Crystal  Space group  Method  Mean electron mass [electron masses]
Hf2Pd2InBi  I-42d  r²SCAN  0.53